According to DFT (PBEsol), a neutral vanadium-on-ruthenium antisite defect in TaVRuAl (F-43m) (32-atom cell, chemical potentials of the pure elements) (remark: doubtful) has a defect formation energy of 0.7 eV.
According to MS-PBEl, a neutral vacant cobalt site (Va<sub>Co</sub>) (site 2 of 4) in TaNb<sub>3</sub>Co<sub>8</sub> (P3m1) (36-atom cell, chemical potentials of the pure elements) (remark: doubtful: it includes the strain energy of another functional's geometry) has a defect formation energy of 1.8 eV.
According to vdW-DF3-opt2, a neutral vacant barium site (Va<sub>Ba</sub>) in BaMg<sub>2</sub>Bi<sub>2</sub> (I4/mmm) (45-atom cell, chemical potentials of the pure elements) (remark: doubtful: it includes the strain energy of another functional's geometry) has a defect formation energy of 3.1 eV.
According to r2SCAN meta-GGA, a neutral Al vacancy (next to 3 As and 1 P) in Al2PAs (Pca21) (32-atom cell, from the pure elements) has a defect formation energy of 3.6 eV.
At the HSE06 hybrid DFT level, a neutral vacant oxygen site (Va<sub>O</sub>) in Y<sub>4</sub>Ga<sub>2</sub>O (I4/mmm) (35-atom cell, chemical potentials of the pure elements) (remark: doubtful: it includes the strain energy of another functional's geometry) shows a defect formation energy of 6.2 eV.
According to PET-OMat-S (machine-learned potential), a neutral Cu vacancy in Y5Co2Cu (Fmmm) (32-atom cell, from the pure elements) has a defect formation energy of 1.2 eV.
According to DFT-LDA, a neutral N vacancy (2-fold site) in HPN2 (P212121) (32-atom cell, from the pure elements) (remark: doubtful: it includes the strain energy of another functional's geometry) has a defect formation energy of 3.7 eV.
According to DFT (PBEsol), a neutral vacant ruthenium site (Va<sub>Ru</sub>) (next to 3 Al, 4 Nb and 1 Ti) in TiNb<sub>2</sub>Ru<sub>4</sub>Al (R-3m) (32-atom cell, chemical potentials of the pure elements) has a defect formation energy of 1.8 eV.
According to r2SCAN+rVV10, a neutral vacant aluminum site (Va<sub>Al</sub>) (site 2 of 5) in Mo<sub>2</sub>CoAl<sub>9</sub> (P1) (36-atom cell, chemical potentials of the pure elements) has a defect formation energy of 2.0 eV.
At the r2SCAN-L level, a neutral vacant ruthenium site (Va<sub>Ru</sub>) (next to 6 Ru, 1 Sc and 7 Sn) in ScRu<sub>3</sub>Sn<sub>2</sub> (P-3m1) (36-atom cell, chemical potentials of the pure elements) (remark: doubtful: it includes the strain energy of another functional's geometry) shows a defect formation energy of 0.7 eV.
According to r2SCAN+D3(BJ)-ATM, a neutral O vacancy (site 2 of 3) in CaBiO3 (C2/c) (40-atom cell, from the pure elements) has a defect formation energy of 1.9 eV.
At the vdW-DF-cx level, a neutral vacant oxygen site (Va<sub>O</sub>) (site 4 of 4) in Hf<sub>3</sub>GeO<sub>8</sub> (P2/m) (24-atom cell, chemical potentials of the pure elements) (remark: doubtful: it includes the strain energy of another functional's geometry) shows a defect formation energy of 7.2 eV.
According to DFT-LDA, a neutral titanium-on-tin antisite defect (Ti<sub>Sn</sub>) (site 2 of 3) in TiSn<sub>3</sub>NbS<sub>10</sub> (P3m1) (45-atom cell, chemical potentials of the pure elements) (remark: doubtful: it includes the strain energy of another functional's geometry) has a defect formation energy of -2.4 eV.
At the r2SCAN+D3(BJ)-ATM level, a neutral vacant indium site (Va<sub>In</sub>) (next to 9 Ag and 3 In) in Ag<sub>5</sub>In<sub>4</sub> (P-1) (36-atom host supercell, In-rich regime) (remark: doubtful: it includes the strain energy of another functional's geometry) shows a defect formation energy of 0.7 eV.
At the PET-OMat-S (machine-learned potential) level, a neutral vacant hafnium site (Va<sub>Hf</sub>) (site 2 of 2) in Hf<sub>3</sub>TaFe<sub>4</sub> (P4/mmm) (32-atom cell, chemical potentials of the pure elements) shows a defect formation energy of 3.5 eV.
At the DFT (PBEsol) level, a neutral vacant nitrogen site (Va<sub>N</sub>) in Hf<sub>5</sub>TaC<sub>4</sub>N<sub>2</sub> (P-3m1) (36-atom cell, chemical potentials of the pure elements) shows a defect formation energy of 3.0 eV.
At the DFT (PBEsol) level, a neutral vacant phosphorus site (Va<sub>P</sub>) (next to 2 Nb and 4 Ta) in Ta<sub>3</sub>NbP<sub>4</sub> (Imm2) (32-atom cell, chemical potentials of the pure elements) shows a defect formation energy of 4.5 eV.
At the r2SCAN meta-GGA level, a neutral vacant phosphorus site (Va<sub>P</sub>) (site 4 of 5) in Ga<sub>5</sub>AlP<sub>5</sub>Sb (Pmm2) (24-atom cell, chemical potentials of the pure elements) shows a defect formation energy of 3.1 eV.
At the DFT (PBEsol) level, a neutral vacant silver site (Va<sub>Ag</sub>) in Ag<sub>2</sub>CrGaO<sub>4</sub> (C2/m) (32-atom cell, chemical potentials of the pure elements) shows a defect formation energy of 0.6 eV.
At the r2SCAN+D4 level, a neutral Cs vacancy in Cs2NaBiCl6 (Fm-3m) (30-atom cell, from the pure elements) shows a defect formation energy of 5.7 eV.
According to DFT (PBEsol), a neutral Ni-on-Pt antisite in W6PtNi (P4/mmm) (32-atom cell, from the pure elements) has a defect formation energy of 0.9 eV.
At the vdW-DF-cx level, a neutral vacant gold site (Va<sub>Au</sub>) in SrAuZn<sub>2</sub>Sn (I4mm) (25-atom cell, chemical potentials of the pure elements) (remark: doubtful: it includes the strain energy of another functional's geometry) shows a defect formation energy of 1.3 eV.
At the DFT (PBEsol) level, a neutral Si vacancy (site 2 of 3) in BaSi6 (Cmcm) (28-atom cell, Si-rich) (remark: doubtful: it relaxed to a cell whose proportions differ from the given one's by over 8%) shows a defect formation energy of 1.1 eV.
According to DFT (PBEsol), a neutral vacant cobalt site (Va<sub>Co</sub>) (site 1 of 2) in G-phase Ti<sub>6</sub>Co<sub>7</sub>Al<sub>16</sub> (29-atom cell, chemical potentials of the pure elements) has a defect formation energy of 1.3 eV.
At the PET-OMat-S+D3(BJ) (machine-learned potential) level, neutral interstitial vanadium in NbVI<sub>6</sub> (P-31m) (24-atom cell, chemical potentials of the pure elements) shows a defect formation energy of 0.8 eV.
At the optB88-vdW level, a neutral aluminum-on-antimony antisite defect (Al<sub>Sb</sub>) (site 4 of 6) in In<sub>6</sub>AlPSb<sub>6</sub> (P1) (28-atom cell, chemical potentials of the pure elements) (remark: doubtful: it includes the strain energy of another functional's geometry) shows a defect formation energy of 1.4 eV.
According to DFT (PBEsol), a neutral vacant copper site (Va<sub>Cu</sub>) in Ti<sub>4</sub>CuAl (P4/mmm) (24-atom cell, chemical potentials of the pure elements) has a defect formation energy of 1.5 eV.
According to DFT (PBEsol), a neutral Mo vacancy in NbW6Mo (P4/mmm) (32-atom cell, from the pure elements) has a defect formation energy of 4.0 eV.
At the DFT (PBEsol) level, neutral interstitial fluorine (F<sub>i</sub>) in InMnGaF<sub>6</sub> (P312) (27-atom cell, chemical potentials of the pure elements) shows a defect formation energy of -2.0 eV.
According to MS0, a neutral vacant magnesium site (Va<sub>Mg</sub>) (site 3 of 3) in SrMg<sub>3</sub>SnN<sub>4</sub> (Cm) (27-atom cell, chemical potentials of the pure elements) (remark: doubtful: it includes the strain energy of another functional's geometry) has a defect formation energy of 5.5 eV.
According to PET-MAD-S 1.6 (machine-learned potential), a neutral antimony-on-phosphorus antisite defect (Sb<sub>P</sub>) in Ti<sub>4</sub>N<sub>2</sub>PSb (P-6m2) (32-atom cell, chemical potentials of the pure elements) has a defect formation energy of 2.8 eV.
According to HSE06 hybrid DFT, a neutral vacant scandium site (Va<sub>Sc</sub>) in MgScAlO<sub>4</sub> (Imma) (28-atom cell, chemical potentials of the pure elements) (remark: doubtful: it includes the strain energy of another functional's geometry) has a defect formation energy of 14.0 eV.